Simulation summary

Formula & Space group & Method & Result \\
\hline
Fe3TaHf2Sb3 & Imm2, #44 & PBE & maximum local moment m_max 0.80 Bohr magnetons; μ_0M_s 0.14 T; absolute value of the spin polarization at EF 98 %; min(E_non-FM) − EFM 14 meV per magnetic atom \\
Ra2CuTeO6 & I4/mmm & r2SCAN & crystal density 8.51 g/cm^3; energy relative to the most stable decomposition products 35 meV atom⁻¹; cohesive energy 4.52 eV atom⁻¹ \\
Ga2Ni2Ba & Cmcm, #63 & r2SCAN & crystal density 6.21 g/cm^3; cohesive energy 3.77 eV atom⁻¹; total DOS at the Fermi energy 0.64 per eV per atom \\
LiPtRhF6 & P-31c & r2SCAN & crystal density 6.41 g/cm^3; energy relative to the most stable decomposition products 157 meV atom⁻¹; cohesive energy 3.82 eV atom⁻¹ \\